Calculated properties

Compound & Space group & Method & Remark & Formation energy from the elements [eV atom⁻¹] \\
\hline
intermetallic TlSnBi & R3m & r2SCAN & doubtful: it includes the strain energy of another functional's geometry & 0.1 \\